Computed values

Calculations on SiH3CH3* dissociation to CH3* + SiH3* on Si-terminated MoSi2(112) (tetragonal phase) with optB88-vdW//rev-vdW-DF2 (remark: the same calculation in rev-vdW-DF2 missed its lab check; the surface itself rearranges) yield an intrinsic activation energy of the surface step, from the adsorbed reactant of 1.35 eV and a transition-state energy referenced to the vapour-phase reactant of 0.97 eV.
Calculations on the gas-phase dissociative electron attachment e⁻ + SiCl3(OSiMe3) → SiCl2(OSiMe3)⁻ + Cl with B2GP-PLYP-D3(BJ)//ωB97X-D3(BJ) (remark: not checked against measurements) yield a 0 K thermochemical threshold energy of 2.29 eV.
Calculations on a Si atom (bonded to 1 H at 1.46 Å, 1 O at 1.66 Å and 2 Si at 2.37 to 2.38 Å; bonded to the added H; 2.6 Å into the Si from the interface) at a regular Si-Si bond with added H and NH2 (charge 0; 0.4 Å into the Si from the interface) in a stack of SiO2 on (001) silicon (model 2) with HSE06 (remark: one small model of the interface) yield a ground-state IAO charge of Si of 0.68 e.
With HSE06 + Boltzmann transport with a constant mean free path, we obtain for Ti2TlC (P63/mmc) (r2SCAN structure) (remark: the same calculation in r2SCAN missed its lab check; so anisotropic that a polycrystal's value can lie far from the mean) a low-field Hall coefficient R0 for H ∥ a at T = 295 K of 1.19 ×10⁻¹⁰ m³/C, a low-field ordinary RH (295 K, H ∥ c) of 4.54 ×10⁻¹⁰ m³/C and an orientation-averaged normal Hall coefficient at 295 K (low field, negative for n-type conduction) of 2.30 ×10⁻¹⁰ m³/C.
With HSE06 on r2SCAN geometries, we obtain for a Ga atom (neighbours O at 1.85, 1.88, 1.89, 2.07 and 2.10 Å; nearest metal Ga at 3.08 Å; 4.73 Å from the defect) at an O vacancy (charge +1; the missing O was bonded to 1 In and 2 Ga; nearest metals Ga at 1.8 Å, Ga at 1.9 Å, In at 2.7 Å, Zn at 3.4 Å and In at 3.5 Å) in amorphous In-Ga-Zn oxide (In:Ga:Zn = 1:3:2) (remark: not checked against measurements; a learned potential made the glass; this method's Ga and In couplings were 30 to 70% too small in two measured radicals; the isotropic part lacks core polarization; this form is never the stable one in HSE06) a ⁶⁹Ga isotropic HFC constant of 56.0 MHz, a principal ⁶⁹Ga hyperfine coupling constant of smallest magnitude of 51.8 MHz, a gallium-69 principal hyperfine parameter A of intermediate magnitude of 52.2 MHz and a principal value of A(⁶⁹Ga) with the largest magnitude of 64.1 MHz.
Calculations on SiH2(NMe2)2 adsorbed on bare α-Al2O3(0001) (intact molecule, surface coverage 0.73 nm^-2) with RPBE-D3//r2SCAN+rVV10 (remark: not checked against measurements; partly dissociated, with a bond stretched by over 18%; a bond of the surface opens) yield an Ead (negative values indicate attraction to the surface) of -2.98 eV.
With optB88-vdW//rev-vdW-DF2, we obtain for *BN(C(CH3)(NCH3))(CH3) dissociation to *Me-amd + *B on Ru(10-15) (Me-amd: N,N'-dimethylacetamidinate) (remark: the same calculation in rev-vdW-DF2 missed its lab check) an intrinsic activation energy of the surface step, from the adsorbed reactant of 0.91 eV.
Calculations on [001](100) slip in molybdenum (Im-3m, cubic) with PBEsol on r2SCAN geometries (remark: not checked against measurements) yield an unstable stacking fault energy γ_usf with relaxation only normal to the slip plane of 2961 mJ/m².